formula; case; functional; remark; result
Ir(111)-(2×2) with 0.25 ML of O in fcc sites; I atom (bonded to Si, and to Ir of the surface) of intact adsorbed SiH2I2, adsorbate coverage of 0.98 per nm²; PBEsol ΔSCF on r²SCAN+rVV10 geometries; "its lab check passed, but had no case like this; at best metastable, as a reacted form is lower"; core-level I 3d5/2 binding energy (from the Fermi level, calibrated to one measured line) 619.48 eV
bare a-InGaZnO4; I atom (bonded to Si, and to In of the surface) of intact adsorbed SiH2I2, adsorbate coverage of 0.86 per nm²; r²SCAN ΔSCF on r²SCAN+rVV10 geometries; "its lab check passed, but had no case like this; one small patch, and a learned potential made the glass; at best metastable, as a reacted form is lower"; core-level I 3d5/2 binding energy (from the vacuum level of the adsorbate-free surface, calibrated to one measured line) 626.27 eV
monoclinic HfO2(-111) hydroxylated to 2.3 bridged and 2.3 terminal OH groups/nm²; "I atom (in HfI3; bonded to Hf, and to Hf of the surface; accepting 2 H bonds from O; one of 2 alike) of the adsorbed product of the step O-H* + HfI4 → O-HfI3* + HI, adsorbate coverage of 0.76 per nm²"; PBEsol ΔSCF on r²SCAN+rVV10 geometries; "its lab check passed, but had no case like this; the product may have lower forms"; core-level I 3d5/2 binding energy (from the vacuum level of the adsorbate-free surface, calibrated to one measured line) 624.14 eV
amorphous SiO2 surface at a coverage of 4.1 Si-CH3 groups per nm²; "I atom (in HfI3; bonded to Hf; one of 3 alike) of reacted HfI4 (split into HfI3 (on O) and I (on Si)), adsorbate coverage of 0.69 per nm²"; PBEsol ΔSCF on r²SCAN+rVV10 geometries; "its lab check passed, but had no case like this; one small patch, and a learned potential made the glass; other products may be lower"; core-level I 3d5/2 binding energy (from the vacuum level of the adsorbate-free surface, calibrated to one measured line) 625.06 eV
clean (110) surface of molybdenum; I atom (bonded to 3 Mo of the surface) of reacted HI (split into I (on Mo) and H (on Mo)), adsorbate coverage of 0.89 per nm²; PBEsol ΔSCF on r²SCAN+rVV10 geometries; "its lab check passed, but had no case like this; other products may be lower"; core-level I 3d5/2 binding energy (from the Fermi level, calibrated to one measured line) 620.20 eV
gaseous tantalum pentaiodide (TaI5); "I atom (bonded to Ta; I-Ta 2.71 Å; one of 2 alike), single molecule in vacuum"; RPBE ΔSCF on r²SCAN+rVV10 geometries; its lab check passed, but lacked some of these elements; "core-level I 3d5/2 binding energy (from the vacuum level, calibrated to one measured line) 625.61 eV; core-level I 3d5/2 binding-energy shift (relative to I bonded to H in gaseous HI) -1.95 eV"
bare (-111) surface of monoclinic ZrO2; I atom (bonded to 2 Zr of the surface) of reacted SiH2I2 (split into H2ISi (on O and Zr) and I (on Zr)), adsorbate coverage of 0.75 per nm²; PBEsol ΔSCF on r²SCAN+rVV10 geometries; "its lab check passed, but had no case like this; other products may be lower"; core-level I 3d5/2 binding energy (from the vacuum level of the adsorbate-free surface, calibrated to one measured line) 624.08 eV
gaseous aluminium triiodide (AlI3); "I atom (bonded to Al; one of 3 alike), isolated molecule"; PBEsol ΔSCF on r²SCAN+rVV10 geometries; its lab check passed, but lacked some of these elements; "core-level I 3d5/2 binding energy (from the vacuum level, calibrated to one measured line) 626.56 eV; core-level I 3d5/2 binding-energy shift (relative to I bonded to H in gaseous HI) -1.00 eV"
clean (0001) surface of ruthenium; "I atom (bonded to 3 Ru of the surface; one of 2 alike) of reacted SiH2I2 (split into Si (on Ru), 2 × H (on Ru) and 2 × I (on Ru)), adsorbate coverage of 0.99 per nm²"; PBEsol ΔSCF on r²SCAN+rVV10 geometries; "its lab check passed, but had no case like this; other products may be lower"; core-level I 3d5/2 binding energy (from the Fermi level, calibrated to one measured line) 619.95 eV
clean Si0.5Ge0.5(100)-p(2×2) with buckled dimers; "I atom (in H2ISi; bonded to Si, and to Si of the surface) of reacted SiH2I2 (split into H2ISi (on Ge and Si) and I (on Si)), adsorbate coverage of 0.82 per nm²"; PBEsol ΔSCF on r²SCAN+rVV10 geometries; "its lab check passed, but had no case like this; one random arrangement of the alloy; other products may be lower"; core-level I 3d5/2 binding energy (from the vacuum level of the adsorbate-free surface, calibrated to one measured line) 625.56 eV
clean (111) surface of copper; "I atom (bonded to 3 Cu of the surface; one of 2 alike) of reacted I2 (split into 2 × I (on Cu)), adsorbate coverage of 1.14 per nm²"; PBEsol ΔSCF on r²SCAN+rVV10 geometries; "its lab check passed, but had no case like this; other products may be lower"; core-level I 3d5/2 binding energy (from the Fermi level, calibrated to one measured line) 619.44 eV
bare Si(100), with buckled dimers (p(2×2)); "I atom (in I3Ti; bonded to Ti, and to Si of the surface; one of 2 alike) of reacted TiI4 (split into I3Ti (on Si) and I (on Si)), coverage 0.85 per nm²"; PBEsol ΔSCF on r²SCAN+rVV10 geometries; "its lab check passed, but had no case like this; other products may be lower"; core-level I 3d5/2 binding energy (from the vacuum level of the adsorbate-free surface, calibrated to one measured line) 624.98 eV
hydroxylated α-Al2O3(0001), with 15.3 bridging OH per nm²; "I atom (bonded to Ti; accepting 2 H bonds from O; one of 4 alike) of intact adsorbed TiI4, coverage 0.73 per nm²"; HSE06 ΔSCF on r²SCAN+rVV10 geometries; its lab check passed, but had no case like this; core-level I 3d5/2 binding energy (from the vacuum level of the adsorbate-free surface, calibrated to one measured line) 622.86 eV
β-Si3N4(0001) termination carrying 6.0 NH2 + 6.0 NH per nm²; "I atom (in H7HfIN3Si; bonded to Si) of the adsorbed product of the step Hf-N-H* + SiH2I2 → Hf-N-SiH2I* + HI (earlier: HfCl4 binds at N-H and loses Cl as HCl, then NH3 replaces the grafted group's Cl with NH2, releasing HCl (three times)), adsorbate coverage of 0.67 per nm²"; r²SCAN ΔSCF on r²SCAN+rVV10 geometries; "its lab check passed, but had no case like this; the product may have lower forms"; core-level I 3d5/2 binding energy (from the vacuum level of the adsorbate-free surface, calibrated to one measured line) 623.95 eV
NiAl(110) (clean surface); I atom (bonded to Ni and Al of the surface) of reacted SiI4 (split into Si (on Al and Ni) and 4 × I (on Al and Ni)), adsorbate coverage of 1.08 per nm²; RPBE ΔSCF on r²SCAN+rVV10 geometries; "its lab check passed, but had no case like this; other products may be lower"; core-level I 3d5/2 binding energy (from the Fermi level, calibrated to one measured line) 619.32 eV
bare TiN(100); "I atom (bonded to Ti of the surface; one of 2 alike) of intact adsorbed SiH2I2, coverage 0.86 per nm²"; r²SCAN ΔSCF on r²SCAN+rVV10 geometries; "its lab check passed, but had no case like this; partly dissociated, with a bond stretched by over 18%"; core-level I 3d5/2 binding energy (from the Fermi level, calibrated to one measured line) 619.41 eV